DFT results

cubic PtCu2Ti (Fm-3m) by DFT-PBEsol -> wavenumber of the lowest-lying optical phonon at the Brillouin zone centre (negative if imaginary) 158.1 cm^-1
tetragonal NbTiCP (P4/mmm) by DFT-PBEsol -> atomic volume 12.9 A^3/atom